First-principles data

## tetragonal Sr4SbTe2Cl (space group I4/mmm, No. 139)
GGA-PBEsol results
frequency of the lowest Γ-point optical mode (negative values denote imaginary frequencies): 39.67 cm^-1